Computed values

When trigonal W₃Nb₂C₂N₃ (P3m1) is calculated with HSE06, the ΔEf is -0.54 eV atom⁻¹.
When monoclinic Cd₄K₂RbCsAs₄ (C2/m) (-1.2% uniaxial deformation along [001]) is calculated with MACE-MPA-0 (machine-learned potential), the E(ε) − E(0) is 0.804 meV atom⁻¹ and the uniaxial normal stress (compression negative) is -0.647 GPa.
When cubic NiYLiSi (F4̄3m) is calculated with LDA, the conduction-band effective mass is 0.75 m_e.
When tetragonal ordered AlP₀.₅As₀.₅ (P4̄m2) (pressure: 4 GPa) is calculated with GFN1-xTB (tight binding), the volume per atom is 20.4 A^3/atom.
We ran PBEsol on tetragonal AgPd₂W (P4/mmm) (remark: without LO-TO splitting) and found that its top zone-centre optical mode is 213 1/cm.
When orthorhombic Mg₂GeO₄ (Imma) is calculated with vdW-DF-cx (remark: doubtful: it includes the strain energy of another functional's geometry), the energy relative to the Fd3̄m phase is 26.14 meV atom⁻¹.
We ran r2SCAN on hexagonal Zr₂HfB₆ (P6/mmm) and found that its ΔEf is -1.07 eV atom⁻¹.
We ran PET-OMat-S (machine-learned potential) on trigonal Be₂BaP₂ (P3̄m1) and found that its lowest optical-branch frequency at the BZ center (negative for an imaginary mode) is 102.4 1/cm.
When tetragonal BiCu₃S₄ (I4̄2m) (using the Cu₃SbS₄ cell parameters) is calculated with LDA, the theoretical energy gap is 0.00 eV.
We ran PBEsol on tetragonal MoTiSb (I4mm) and found that its density of states N(E) averaged over approximately EF ± 0.2 eV is 0.890 states/eV per atom, its Fermi-surface average of vF is 3.565 10⁵ m/s, its GH is 75.68 GPa, its isotropic Young's modulus in the Voigt–Reuss–Hill (VRH) scheme is 197.4 GPa, its elastic stiffness constant C11 is 250.6 GPa and its elastic stiffness constant C12 is 120.4 GPa.
We ran r2SCAN on CuPt4 (I4/m) (+0.8% biaxial strain in the (001) plane) and found that its volume per atom is 14.7 A^3/atom.
We ran r2SCAN on orthorhombic GaLaO₃ (under +4.5% shear between [001] and [010]) and found that its E(ε) − E(0) is 7.795 meV atom⁻¹ and its shear stress σs is 4.684 GPa.
When Na2InBiCl6 (R3) is calculated with HSE06, the theoretical energy gap is 3.79 eV.
We ran PBEsol on rhombohedral RhLa₂ (R3̄m) (-2.4% (0001) biaxial strain, out-of-plane dimension fixed) (remark: doubtful: it relaxed to a cell whose proportions differ from the given one's by over 8%) and found that its lowest optical-branch frequency at the BZ center (negative for an imaginary mode) is 73.53 1/cm.
We ran AFQMC on cubic BAs (F-43m) and found that its atomisation energy per atom is 4.629 eV atom⁻¹.
When trigonal CdZn₅Te₆ (P31m) is calculated with PBEsol, the volume per atom is 28.9 A^3/atom.
When tetragonal HgNiYGe₂ (I4̄m2) (biaxial ε∥ = +1.5%, (001) plane) is calculated with PBEsol+DMFT, the theoretical energy gap is 0.00 eV.
We ran PBEsol on monoclinic Cd₂BeSe₃ (Cc) and found that its ΔEf is -0.62 eV atom⁻¹.
We ran LDA on triclinic YCdRbBrCl₅ (P1) (remark: doubtful: it includes the strain energy of another functional's geometry) and found that its ΔEf is -1.96 eV atom⁻¹.
When trigonal Bi₂Ni₂YMg (P3̄m1) is calculated with PBEsol, the theoretical energy gap is 0.00 eV.
We ran HSE06 on cubic Rh₆Sc₂B (Fm3̄m) (using the Ti₂Rh₆B cell parameters) and found that its density of states N(E) averaged over approximately EF ± 0.2 eV is 0.425 states/eV per atom.
When orthorhombic SeOF₂ (Pca2₁) (pressure: 2 GPa) is calculated with PET-OMAD-S+D3(BJ) (machine-learned potential), the lowest optical-branch frequency at the BZ center (negative for an imaginary mode) is 45.70 1/cm.
We ran r2SCAN+SOC on orthorhombic HfSc₂Te₄ (Cmmm) (+2% (001) biaxial strain, out-of-plane dimension fixed) and found that its density of states N(E) averaged over approximately EF ± 0.2 eV is 0.638 states/eV per atom.
When tetragonal Ga₃NiLa (I4mm) is calculated with PBEsol, the density of states N(E) averaged over approximately EF ± 0.2 eV is 0.496 states/eV per atom.